DFT results

1. LiNiCoF6 (space group P42nm, tetragonal): r2SCAN+U, with PBEsol+U's ε∞ maximum phonon frequency ω_max at Γ (with NAC) 590 1/cm
2. Ga2MoO6 (space group P42/mnm): the Bethe-Salpeter equation for an X-ray absorption spectrum (on r2SCAN's bands) (remark: at one of O's 2 sites) σ_abs at the first O K-edge XAS peak (BSE) 1.46 Mb